First-principles data

r2SCAN meta-GGA gives Co7Pt (P-6m2) a largest atomic moment of 1.99 μB, a magnetisation of 1.68 T, a size of the spin polarisation at Fermi level of 64 % and a lead of parallel spins over the best other order of 150 meV per magnetic atom. GGA-PBE predicts that LaIr2Si (I41/amd) has a density of 11.92 g/cm³, an energy above competing phases of -65 meV/atom, a cohesive energy of 6.84 eV/atom and a states at Fermi level of 0.36 per eV per atom. r2SCAN+rVV10 gives NaS3Tl (Cmc21) (no spin) a computed band gap of 0.79 eV. r2SCAN meta-GGA gives Fe3Lu2Si (R-3m) a net moment of 0.00 μB/atom.